DFT results

Calculations on the second transition state in the aqueous cleavage of the Mo-O bond of MoO2(OH)-OMoO2OH (a cluster model of MoO3) by two HF (3 further explicit waters, etchant at 1 mol/L, its parts already together, a path on which the metal first binds the new group; at this point: Mo-F forms and H transfer) with B3LYP-D4/C-PCM yield a length of the Mo–O bond to the leaving group of 1.928 Å, an absolute value of the imaginary frequency of 56 1/cm, a length of the forming Mo–F bond of 3.262 Å and a bond angle between the attacking and departing groups of 85 °.